Simulation summary

Crystal & Space group & Method & Result \\
\hline
FrLiAt2 & P4/nmm & r²SCAN+rVV10 & energy above the convex hull 10 meV per atom; ρ$_{calc}$ 6.03 g/cm3; formation enthalpy with spin-orbit coupling -1.235 eV per atom \\
KPb$_{2}$F$_{5}$ & Cmcm, #63 & DFT-r2SCAN & energy above the convex hull 72 meV per atom; cohesive energy (E$_{coh}$) 3.94 eV per atom; ρ$_{calc}$ 4.89 g/cm3; formation enthalpy with spin-orbit coupling -2.491 eV per atom \\